Computed values

compound	case	functional	remark	result
gaseous Al(CH3)2Br	at 10 Pa with 100 Pa N2 as the bath gas	unimolecular rate theory on CCSD(T)//PBE0-D3(BJ)	the same calculation in ωB97M-V missed its lab check on main-group rates	log10 of an upper bound on the summed rates of all one-step unimolecular decomposition channels in s⁻¹ at 100 °C -30.1; log10 of an upper bound on the summed rates of all one-step unimolecular decomposition channels in s⁻¹ at 200 °C -19.9; log10 of an upper bound on the summed rates of all one-step unimolecular decomposition channels in s⁻¹ at 300 °C -13.3; log10 of an upper bound on the summed rates of all one-step unimolecular decomposition channels in s⁻¹ at 400 °C -8.7; minimum possible temperature for the overall single-step unimolecular decomposition rate to reach 0.01 s⁻¹ 630 °C
gaseous SiH3N(C(CH3)(NCH(CH3)2))(CH(CH3)2)	at 10 Pa with 100 Pa N2 as the bath gas	unimolecular rate theory on r²SCAN-D4//PBE0-D3(BJ)	the same calculation in ωB97M-V missed its lab check on main-group rates; faster routes may be missing	log10 of an upper bound on the summed rates of all one-step unimolecular decomposition channels in s⁻¹ at 100 °C -15.7; log10 of an upper bound on the summed rates of all one-step unimolecular decomposition channels in s⁻¹ at 200 °C -9.5; log10 of an upper bound on the summed rates of all one-step unimolecular decomposition channels in s⁻¹ at 300 °C -5.0; log10 of an upper bound on the summed rates of all one-step unimolecular decomposition channels in s⁻¹ at 400 °C -1.5; minimum possible temperature for the overall single-step unimolecular decomposition rate to reach 0.01 s⁻¹ 385 °C
gaseous Al(EtCp)I2	at 10 Pa with 100 Pa N2 as the bath gas	unimolecular rate theory on ωB97M-V//PBE0-D3(BJ)	this method missed its lab check on main-group rates; faster routes may be missing	log10 of an upper bound on the summed rates of all one-step unimolecular decomposition channels in s⁻¹ at 100 °C -14.8; log10 of an upper bound on the summed rates of all one-step unimolecular decomposition channels in s⁻¹ at 200 °C -8.9; log10 of an upper bound on the summed rates of all one-step unimolecular decomposition channels in s⁻¹ at 300 °C -5.0; log10 of an upper bound on the summed rates of all one-step unimolecular decomposition channels in s⁻¹ at 400 °C -2.3; minimum possible temperature for the overall single-step unimolecular decomposition rate to reach 0.01 s⁻¹ 415 °C
gaseous PtI2	at 10 Pa with 100 Pa N2 as the bath gas	unimolecular rate theory on PBE0-D3(BJ)	the same calculation in ωB97M-V missed its lab check on main-group rates; spin-orbit coupling is treated only roughly	log10 of an upper bound on the summed rates of all one-step unimolecular decomposition channels in s⁻¹ at 100 °C -22.9; log10 of an upper bound on the summed rates of all one-step unimolecular decomposition channels in s⁻¹ at 200 °C -15.9; log10 of an upper bound on the summed rates of all one-step unimolecular decomposition channels in s⁻¹ at 300 °C -11.4; log10 of an upper bound on the summed rates of all one-step unimolecular decomposition channels in s⁻¹ at 400 °C -8.3; minimum possible temperature for the overall single-step unimolecular decomposition rate to reach 0.01 s⁻¹ 780 °C
gaseous AlFI2	at 10 Pa with 100 Pa N2 as the bath gas	unimolecular rate theory on CCSD(T)//PBE0-D3(BJ)	the same calculation in ωB97M-V missed its lab check on main-group rates	log10 of an upper bound on the summed rates of all one-step unimolecular decomposition channels in s⁻¹ at 100 °C -32.3; log10 of an upper bound on the summed rates of all one-step unimolecular decomposition channels in s⁻¹ at 200 °C -22.9; log10 of an upper bound on the summed rates of all one-step unimolecular decomposition channels in s⁻¹ at 300 °C -16.9; log10 of an upper bound on the summed rates of all one-step unimolecular decomposition channels in s⁻¹ at 400 °C -12.7